Calculated properties

Within PBEsol, ScMnSi (Pnma) is found to have a density of states within about 0.4 eV of the Fermi energy of 0.871 states/eV per atom, a spin polarization ratio near the Fermi energy of -14.34 % and a largest local magnetic moment (spin contribution) of 1.559 Bohr magnetons.
Within HSE06, ScCu2AlGa2 (Cccm) is found to have an atomic volume of 16 Å³ per atom.